Calculated properties

Q: What does r2SCAN meta-GGA give for ScPd7Ge2 (I4/mmm)?
A: The L* (CIELAB colour) is 80, the CIELAB a* is -3, the CIELAB yellow-blue coordinate b* is 1 and the C*_ab is 3.

Q: What does r2SCAN+rVV10 give for triarsenic acid (H5As3O10) (P-1)?
A: The dE_g/dP is 40.9 meV/GPa, the computed band gap volume deformation potential is -1.14 eV, the computed logarithmic volume derivative of the minimum direct bandgap is -1.10 eV and the bulk modulus is 27.9 GPa.

Task: estimate the r2SCAN meta-GGA result for NaGdCu2F8 (I422).
Answer: Gd magnetic moment 6.87 Bohr magnetons, Cu magnetic moment -0.77 Bohr magnetons and F magnetic moment -0.06 Bohr magnetons

Q: What does r2SCAN+rVV10 give for RbAuPuSe3 (Cmcm)?
A: The m_e* along a is 3.3 m0 and the electron effective mass along the c axis is 30 m0.

Task: estimate the r2SCAN meta-GGA result for CsSr2TaO5 (Immm).
Answer: average electron effective mass 1.50 m0

Task: estimate the r2SCAN meta-GGA result for Ti3ON3 (I-43m).
Answer: n(Ti 3d) per atom summed over filled states 2.2, occupied Ti 3d band center relative to the Fermi level -4.70 eV, n(O 2p) per atom summed over filled states 4.8, occupied O 2p band center relative to the Fermi level -5.40 eV, n(N 2p) per atom summed over filled states 4.1 and occupied N 2p band center relative to the Fermi level -4.58 eV

Task: estimate the r2SCAN+rVV10 result for RbTlCaCl4 (I4mm).
Answer: computed band gap 4.80 eV

Q: What does r2SCAN meta-GGA give for RbLaO2 (R-3m)?
A: The dE_g/dP is -27.3 meV/GPa, the computed band gap volume deformation potential is 1.88 eV, the computed logarithmic volume derivative of the minimum direct bandgap is 1.88 eV and the bulk modulus is 68.9 GPa.

Task: estimate the HSE06 hybrid DFT result for PdSnS (P213).
Answer: computed smallest direct band-gap energy E_g,dir 0.69 eV, computed E_gap with SO coupling 0.31 eV and computed direct gap E_g,dir with spin-orbit coupling included 0.68 eV

Task: estimate the r2SCAN+rVV10 result for Y3Te2S (P-3m1).
Answer: electronic DOS at the Fermi energy 0.69 per eV per atom

Q: What does r2SCAN meta-GGA give for Y2Ru5ZnB2 (P4/mbm)?
A: The boron electric field gradient (V_zz) is 0.23 ×10²¹ V/m², the B-site field-gradient asymmetry parameter is 0.47, the magnitude of the B quadrupole coupling constant is 0.223 MHz and the B NQR frequency ν_NQR (highest line) is 0.115 MHz.

Q: What does r2SCAN+rVV10 give for Cs3PuS3 (P-1)?
A: The VBM-referenced center of mass of the occupied S 3p partial DOS is -2.27 eV.